water-solvated [Pd(C5H7O2)(OH)(H2O)] complex, square planar, singlet, ligand bound by 2 carbonyl O; ligand, in any protonation state: acetylacetonate | ωB97M-V/SMD//B3LYP-D4 with no outer waters | Pd partial atomic charge (IAO) 0.97 e | intrinsic atomic orbital charge on the acetylacetonate ligand -0.48 e | intrinsic atomic orbital (IAO) charge of the hydroxo ligand -0.65 e | net charge on the water ligand from IAO population analysis 0.16 e | IAO charge on the most positive H 0.443 e
reaction 3 Ni(s) + O3(g) → 3 NiO(s) | r2SCAN+rVV10//rev-vdW-DF2 (remark: not checked against measurements) | electronic energy change of the reaction, ΔE -9.33 eV | thermodynamic driving force as ΔG of reaction at 200 °C, each gas at 1 bar -8.40 eV | thermodynamic driving force as ΔG of reaction at 300 °C, each gas at 1 bar -8.21 eV | thermodynamic driving force as ΔG of reaction at 400 °C, each gas at 1 bar -8.03 eV
non-crystalline Ga-Zn oxide of metal composition Ga:Zn = 5:1, O atom (bonded to 3 Ga; 2.96 Å from the defect) at an O vacancy holding one H (charge +1; as H on metal; the missing O was bonded to 2 Ga and 1 Zn; nearest metals Ga at 1.6 Å, Zn at 2.3 Å, Ga at 2.8 Å, Ga at 2.8 Å and Ga at 3.2 Å) | r2SCAN meta-GGA (remark: such values missed their lab check; a learned potential made the glass) | ¹⁷O C_Q 5.42 MHz | asymmetry parameter η of the electric field gradient tensor 0.32
reaction Rh(C2H4)2(acac)* → Rh(C2H4)2* + acac* on Rh(111) precovered with 5.7 NH per nm², 1.57 nm² cell, acac: acetylacetonate | r2SCAN+rVV10//rev-vdW-DF2 (remark: the same calculation in rev-vdW-DF2 missed its lab check on clean surfaces' barriers; the barrier may be far too high, as the path may not begin at the reactant's lowest pose; the slab's lower magnetic state isn't used) | forward activation barrier from the adsorbed reactant 0.61 eV
gas-phase dissociative ionization e⁻ + Mg(NMe2)2 → Mg(NMe2) + NMe2⁺ (rearranged) + 2 e⁻ | B2GP-PLYP-D3(BJ)//ωB97X-D3(BJ) (remark: not checked against measurements) | thermodynamic threshold energy at 0 K 8.57 eV
unsupported 5-cation-layer Hf0.5Zr0.5O2 (111) slab cleaved from the centrosymmetric orthorhombic Pbcn phase, Miller indices referred to a 4.9 × 5.7 × 5.2 Å cell, alternating Hf and Zr planes, 2 O each replaced by 2 F per surface per 48 Å² cell | r2SCAN+rVV10 (remark: not checked against measurements; the k-mesh can miss a band edge) | electron affinity from the bulk band edge for the surface with the higher vacuum level 3.98 eV | electron affinity from the bulk CBM at the surface with the lower vacuum level 3.91 eV
the reaction CH3CH2I* → C2H5* + I* on Mo(110) precovered with 2.3 acac per nm², 1.75 nm² cell, acac: acetylacetonate | RPBE//rev-vdW-DF2 (remark: the layer has a lower arrangement that the search missed; the clean surface's cell may differ in width) | transition-state destabilization relative to the clean surface, both energies referenced to the gas (positive = less stable) 1.58 eV
AlAs (space group F-43m), Al vacancy at the As core of the 30° Shockley partial, Burgers vector 1/6⟨112⟩, line along ⟨110⟩, glide plane (111), core structure: glide set, with its core atoms paired along the line, one defect per 16.1 Å of line | dielectric-dependent r2SCAN hybrid on r2SCAN geometries (remark: the same calculation in r2SCAN missed its lab check in Si; includes the potential of a charged line, which depends on the cell) | Eb to the dislocation (q = -2, Eb > 0 attractive) 1.32 eV
Ti (space group P63/mmc), Cl trapped at a vacancy | RPBE on rescaled r2SCAN geometries (remark: not checked against measurements) | log₁₀ cv for 50% Cl trapping at 100 °C (cv in vacancies per host atom) -16.4 | log₁₀ cv for 50% Cl trapping at 400 °C (cv in vacancies per host atom) -9.6 | log₁₀ cv for 50% Cl trapping at 800 °C (cv in vacancies per host atom) -6.5
monoclinic ZrO2, lanthanum-nitrogen pair (La_Zr–N_O), charge -1, spin 1/2, on the O site with 4 Zr at a mean 2.21 Å, about C1 symmetry, nucleus: N with 3 Zr at 2.19 to 2.28 Å and 1 La at 2.44 Å, part of the defect and with the most spin | r2SCAN on HSE06 geometries (remark: this charge is never the stable one) | e²Qq/h (¹⁴N) 5.54 MHz | spin density integrated over the atom's Voronoi cell 0.793 electrons
cubic BN (F-43m) containing 5.3×10²¹ cm⁻³ substitutional Ge on B sites (6.25% site fraction), periodic charge-neutral doping, pristine r2SCAN lattice constants, SOC not included | HSE06 on r2SCAN geometries (remark: this method missed its lab check) | m*_opt (electrons) 0.452 mₑ | unscreened plasma frequency 4.03 eV
polar orthorhombic (Pca21) ZrO2 with Pr on 12.5% of the cation sites and compensating vacancies on 3.12% of the O sites, stress-free, one quasi-random Zr28Pr4O62 cell | r2SCAN+rVV10 (remark: not checked against measurements; the polar phase is strongly distorted) | direction-averaged optical permittivity 4.93
4H-SiC (space group P63mc), Mg on Si's site next to interstitial C, 4H polytype, charge +1, Cs symmetry, local vibrational mode: the highest of 8, shared by the defect's Mg and C | r2SCAN meta-GGA | harmonic isotopic shift Δν relative to ¹²C on ¹³C labeling of the defect's C atom -16.7 1/cm | harmonic isotopic frequency shift on replacing ²⁴Mg with ²⁶Mg at the defect's Mg site -3.7 1/cm | change in harmonic wavenumber when one carbon-12 atom 1.52 Å from the defect's carbon is replaced by carbon-13 -9.4 1/cm
O vacancy holding one H in amorphous In-Y oxide (In:Y = 5:1), sample size 6 (sites that can act as electron traps), Fermi level at EC | r2SCAN meta-GGA (remark: a learned potential made the glass; not checked against measurements) | proportion of sites with equilibrium charge state +1 100 %
reaction Ni(CH2CHCH2)(Cp)* → Ni(CH2CHCH)(Cp)* + H* on Al/Ni-terminated NiAl(110) precovered with 5.3 CH3 per nm², slab cell with a surface area of 0.94 nm² | optB88-vdW//rev-vdW-DF2 (remark: the same calculation in rev-vdW-DF2 missed its lab check on clean surfaces' barriers) | forward activation barrier from the adsorbed reactant 1.24 eV | transition-state energy referenced to the vapor-phase reactant 0.39 eV | transition-state destabilization relative to the clean surface, both energies referenced to the gas (positive = less stable) 0.02 eV
HfO2:In (Pca2₁, 6.25% cation-site substitution, 1.56% of O sites vacant for charge balance), Hf30In2O63 SQS (one configuration), (001) film strained biaxially by 0%, collective polarization reversal, o-t-o path | HSE06 on r2SCAN+rVV10 geometries | calculated bandgap (at the transition state) 5.1 eV
cubic RuSi (space group Pm-3m, No. 221), zinc substitutional on ruthenium (Zn_Ru), rich limits from the elemental reference phases or the onset of spontaneous vacancy formation, neglecting secondary compound phases | optB86b-vdW on r2SCAN geometries (remark: not checked against measurements) | Zn impurity formation energy in the Ru-rich limit, referenced to bulk Zn 2.61 eV | Zn impurity formation energy in the Si-rich limit, referenced to bulk Zn 2.01 eV
alpha-Al2O3, silver substitutional on aluminum (Ag_Al), charge -1, spin 1/2, about C1 symmetry, nucleus: O with 3 Al at 1.83 to 1.97 Å and 1 Ag at 2.17 Å, 2.17 Å from the atom with the most spin | HSE06 hybrid DFT | principal component of A(¹⁷O) with the smallest absolute value -35.2 MHz | intermediate-magnitude principal value of the ¹⁷O hyperfine tensor -35.3 MHz | largest-magnitude principal value of the ¹⁷O hyperfine tensor -106 MHz | core spin-polarisation contribution to A_iso(¹⁷O) 19.2 MHz
anatase (TiO2), copper substitutional on titanium (Cu_Ti), overall spin moment 2 μB when the defect charge is -1, 1 μB when it is -2 | r2SCAN meta-GGA (remark: such values missed their lab check) | reorganisation energy λ for q = -1, starting at the q = -2 equilibrium geometry 0.96 eV | mean number of phonons emitted (Huang–Rhys factor) on relaxing in charge state -1 from the charge -2 geometry 20 | energy of the effective phonon mode at charge -1, 1D configuration coordinate for the -1/-2 transition 40 meV | reorganisation energy λ for q = -2, starting at the q = -1 equilibrium geometry 0.76 eV | mean number of phonons emitted (Huang–Rhys factor) on relaxing in charge state -2 from the charge -1 geometry 20 | energy of the effective phonon mode at charge -2, 1D configuration coordinate for the -1/-2 transition 30 meV
oxygen vacancy in amorphous In–Ga–Zn–O (In:Ga:Zn = 10:1:1), 177-atom model no. 3 | HSE06 + transition-state theory with r2SCAN prefactors (remark: a learned potential made the glass; not checked against measurements; corrected for the glass's own relaxation) | base-10 logarithm of the diffusivity prefactor D0 in cm²/s in the +2 charge state, 100–400 °C -0.9
cubic ScAl (space group Pm-3m, No. 221), boron interstitial (B_i), lowest-energy site, B coordinated by 2 Al and 4 Sc, B from B2H6 with H2 as by-product | r2SCAN meta-GGA (remark: not checked against measurements) | solution energy without ZPE correction 1.08 eV | solution energy E_sol including zero-point energy 0.76 eV
interstitial oxygen in amorphous indium gallium oxide (In:Ga = 3:1), where at net charge 0 the defect is a peroxide dumbbell, its two O ends bound to In at 2.09/2.23 Å and 2.20/2.22 Å respectively | HSE06 (relaxed in HSE06) (remark: a learned potential made the glass; not checked against measurements, and a related check on crystals missed; one site in one model) | trap depth Ec − Et (-/2-) 1.09 eV | trap level Et − Ev (-/2-) 1.15 eV
non-crystalline Ga-Zn oxide of metal composition Ga:Zn = 1:1, Ga atom (bonded to 4 O; 3.28 Å from the defect) at interstitial H (charge -1; as H on metal; nearest metals Zn at 1.6 Å, Zn at 1.8 Å, Ga at 2.9 Å, Zn at 3.2 Å and Zn at 3.3 Å) | r2SCAN meta-GGA (remark: such values missed their lab check; a learned potential made the glass; usually not the lowest form at this charge; the sign means little, as η is near 1) | nuclear quadrupole coupling constant C_Q of ⁷¹Ga 14.0 MHz | asymmetry parameter η of the electric field gradient tensor 0.98
amorphous mixed oxide of indium, gallium and zinc in the atomic proportions 5:1:6, O atom (bonded to 3 In and 1 Zn at 2.00 to 2.38 Å), defect-free, melt-quenched sample 5 | HSE06 on r2SCAN geometries (remark: such values missed their lab check; a learned potential made the glass) | ¹⁷O C_Q -2.53 MHz